Computed values

We ran r2SCAN+U on Eu2MoO6Pu (C2/m) and found that its sizes of spin moments (with spin-orbit coupling, Eu) is 6.41 μB, its sizes of spin moments (with spin-orbit coupling, Pu) is 3.43 μB, its sizes of spin moments (with spin-orbit coupling, Mo) is 1.63 μB and its net spin moment (with spin-orbit coupling) is 19.80 μB per formula unit.

When Ni4Pd3W (I4/mmm) is calculated with r²SCAN, the interband ε2 (0.5 eV) is 112, the interband ε2 (0.75 eV) is 92, the interband ε2 (1 eV) is 77, the interband ε2 (1.25 eV) is 60, the interband ε2 (1.5 eV) is 43 and the interband ε2 (2 eV) is 31.

We ran r2SCAN+U on Cl6Cs3Np (C2/m) and found that its nearest neighbours (Np–Cl) is 2.75 Å and its nearest neighbours (Cs–Cl) is 3.37 Å.

We ran r²SCAN on La2MoO6 (P21/c) and found that its energy above hull is 92 meV/atom, its cohesive energy is 6.48 eV/atom and its density is 5.78 g/cm³.

We ran r2SCAN+rVV10 on NaLiPuCl5 (C2/c) and found that its electron mass (along c) is 6.0 m_e.

When Cd6O8Ti (Fm-3m) is calculated with r2SCAN + spin-orbit coupling, the valence split off energy is 0.019 eV, the valence spin splitting is 0.00 meV, the valence spin splitting coefficient α is 0.00 eV Å, the conduction spin splitting is 0.00 meV and the conduction spin splitting coefficient α is 0.00 eV Å.

We ran r2SCAN+rVV10 on C12H9Cl2NO4 (P-1) and found that its energy above hull is 289 meV/atom, its cohesive energy is 5.03 eV/atom and its density is 1.71 g/cm³.

We ran r²SCAN on Fe5Ir4 (I4/mmm) and found that its magnetic moment is 0.00 μB per atom.

We ran r2SCAN shifted to the HSE06 gap on HfLa2N2Se2 (I4/mmm) and found that its refractive index at long wavelengths is 2.82, its electronic permittivity is 7.96, its refractive index at 589 nm is 3.09, its birefringence at long wavelengths is 0.010, its birefringence at 589 nm is 0.143 and its onset of direct absorption at 1 per μm is 1.81 eV.

When As4Ba2Pt3Rh (P-4m2) is calculated with r²SCAN, the resistivity times mean free path along worst axis is 87.6 ×10⁻¹⁶ Ω m².

When Br5CdMnTl (C2/c) is calculated with r2SCAN+U+rVV10, the sizes of spin moments (with spin-orbit coupling, Mn) is 4.42 μB.

We ran r²SCAN on La2ZnAl (Pmm2) and found that its nearest neighbours (Zn–Al) is 3.08 Å, its nearest neighbours (La–Zn) is 3.18 Å and its nearest neighbours (La–Al) is 3.22 Å.

We ran r2SCAN+rVV10 on C12H10Cu3I3N6 (P-1) and found that its formation energy is 0.01 eV per atom.

When Ba2Cu6La2O13Sr2 (Fmm2) is calculated with r²SCAN, the shear modulus is 48.4 GPa, the Young's modulus is 127 GPa, the Poisson ratio is 0.31, the density is 6.16 g/cm³, the hydrostatic bulk modulus is 109 GPa and the universal anisotropy index is 0.82.

When ClMn3Na2O14P4Rb (C2/c) is calculated with r2SCAN+U, the quadrupole coupling size (Na) is 2.33 MHz, the highest NQR line (Na) is 1.18 MHz, the field gradient Vzz (Cl) is -6.46 ×10²¹ V/m², the field gradient's asymmetry (Cl) is 0.33, the quadrupole coupling size (Cl) is 12.8 MHz and the highest NQR line (Cl) is 6.49 MHz.

When KF3 (P212121) is calculated with HSE06, the calculated band gap is 4.36 eV.

When BaCa2Ag2Sn2 (R-3m) is calculated with r²SCAN, the electrons per atom (filled shells, Ba 5p) is 6.0, the band centre from the Fermi level (filled shells, Ba 5p) is -14.19 eV, the electrons per atom (filled shells, Ag 4d) is 9.9, the band centre from the Fermi level (filled shells, Ag 4d) is -4.88 eV, the electrons per atom (filled shells, Sn 5s) is 1.6 and the band centre from the Fermi level (filled shells, Sn 5s) is -7.29 eV.

We ran r²SCAN on BLaNPt (P4/nmm) and found that its interband ε2 (3 eV) is 6.9 and its interband ε2 (5 eV) is 6.5.

When Er2Ru3Si5 (Ibam) is calculated with r²SCAN, the mean interband ε2 from 800 to 2500 nm is 23.

We ran r²SCAN on La3Rh6Ge5 (Pmmn) and found that its volume is 19.0 Å³ per atom.

When CaCuF6Rh (P42nm) is calculated with HSE06, the calculated least direct gap is 1.70 eV and the calculated band gap with spin-orbit coupling is 1.70 eV.

When rorisite (CaClF) is calculated with r²SCAN, the shear modulus is 29.6 GPa, the Young's modulus is 75.5 GPa, the Poisson ratio is 0.28, the density is 3.06 g/cm³, the hydrostatic bulk modulus is 53.7 GPa and the universal anisotropy index is 1.1.

When Ba4Co2I5S4 (I4/m) is calculated with r2SCAN+rVV10, the electron density of states mass is 6.8 m_e, the effective density of conduction states at 300 K is 4.4e+20 per cm³, the distance to the next conduction band of its spin is 0.26 eV, the distance to the conduction bottom of the other spin is 0.49 eV, the hole mass is 3.0 m_e and the hole density of states mass is 4.2 m_e.

When Cl6KMgSc (P-31c) is calculated with r2SCAN+rVV10 shifted to the HSE06 gap, the onset of direct absorption at 1 per μm is 5.80 eV, the calculated onset above band gap is 0.04 eV, the onset of direct absorption at 10 per μm is 5.83 eV, the direct absorption at 589 nm is 0.00 per μm and the efficiency of an ideal solar cell 0.5 μm thick by direct absorption is 0.0 %.

We ran r²SCAN on AgGa4Mg (P2/m) and found that its resistivity times mean free path along worst axis is 10.0 ×10⁻¹⁶ Ω m².

We ran r²SCAN on Co2Mg3Mn (Fd-3m) and found that its log moment slope with log volume is 1.33 and its hydrostatic bulk modulus is 57.8 GPa.

We ran r²SCAN on Sr2Mg2Ag (C2/c) and found that its nearest neighbours (Mg–Ag) is 2.83 Å and its nearest neighbours (Sr–Ag) is 3.41 Å.

We ran r2SCAN+rVV10 shifted to the HSE06 gap on S2Si (P21/c) and found that its refractive index at long wavelengths is 2.14, its electronic permittivity is 4.58, its refractive index at 589 nm is 2.20, its birefringence at long wavelengths is 0.106, its birefringence at 589 nm is 0.116 and its Abbe number is 25.

We ran r²SCAN on Au11BaSi (C2/m) and found that its states at Fermi level with spin-orbit coupling is 0.26 per eV per atom.

When ordered SrSe0.5S0.5 (P4/mmm) is calculated with r2SCAN+rVV10, the gap slope with pressure is -41.9 meV/GPa, the calculated gap slope with log volume is 2.10 eV, the calculated least direct gap slope with log volume is 2.10 eV and the hydrostatic bulk modulus is 50.2 GPa.

We ran r2SCAN+rVV10 on Cs3Sn4Br12 (Im-3m) and found that its unscreened plasma energy of free electrons is 2.18 eV, its lowest plasmon is 0.98 eV, its interband onset is 2.14 eV, its width of clear window above plasmon is 1.16 eV, its sunlight absorbed by an opaque piece is 78 % and its daylight through a 10 nm film is 75 %.

When AgAl2Cl8Cs (P-3) is calculated with r²SCAN, the r2SCAN gap without the coupling is 4.41 eV.